Calculated properties

| compound | space group | system | theory | result |
|---|---|---|---|---|
| scandium orthotantalate | No. 141 | - | DFT-r2SCAN | electron effective mass 1.08 m_e |
| Sr2OsH6 | Fm-3m | - | DFT (LDA) | volume 11.6 Å³/atom |
| In3NAsSb | P3m1 | +1% uniaxial strain along [1-100], other dimensions held | DFT-r2SCAN | density of states within about 0.2 eV of the Fermi level 0.154 states/eV per atom; resistivity times mean free path, ρλ (mean over directions) 71.40 10⁻¹⁶ Ω m²; energy relative to the unstrained cell 0.573 meV/atom; uniaxial stress, positive in tension 0.757 GPa |
| IrRhIn₂ | No. 123 | - | DFT-PBEsol | resistivity times mean free path, ρλ (along c) 17.69 10⁻¹⁶ Ω m² |